* Cs2RbMnF5 (P4/mbm): PBE+U magnetic moment 0.6 μB/atom
* Ti3VO8 (C222), -3% strain applied along the [100] axis: GGA-PBE magnetic moment 0.1 μB/atom